Simulation summary

Crystal	Case	Functional	Remark	Reaction energy with the products still adsorbed, referenced to the separated reactants [eV]	Reaction energy including product desorption, relative to the separated reactants [eV]	Byproduct desorption energy, E$_{des}$ [eV]
amorphous HfO$_2$ with 6.7×10¹⁴ OH/cm²	reaction C2H3O2* + H2O → AcOH + OH* at a full inhibitor layer of acetic acid (bound by AcOH + OH* → C2H3O2* + H2O; 6.7 per nm²), cell footprint 1.19 nm²	rev-vdW-DF2//r2SCAN+rVV10	r2SCAN+rVV10 missed its lab check on layers' densities and losses; one patch of a glass that a learned potential made	0.24	0.87	0.63